Computed values

Within r2SCAN, the (110) surface of Li2Pd5In2 [P4/mmm] is found to have a surface energy σ of 1.14 J/m².
Within r2SCAN+rVV10, orthorhombic BiNa₃Se₃ [Pnma, #62] is found to have a net magnetic moment μ of 0.00 μB per atom.
orthorhombic calcium titanate [Pna2₁, #33] was studied in r2SCAN (remark: without LO-TO splitting), where its highest Γ-point phonon frequency equals 831 cm⁻¹.
rhombohedral LiSiS [R3̄m, #166] was studied in r2SCAN+D4, where its calculated band-gap energy equals 1.22 eV.